compound; system; functional; remark; long-range migration barrier from the lowest-energy site, charge state +1 [eV]
interstitial H in amorphous In-W oxide (In:W = 5:1); 165-atom sample no. 3; HSE06 (relaxed in HSE06); "a learned potential made the glass; the activation energy is too high, to judge by measurements on In-Ga-Zn oxides"; 1.21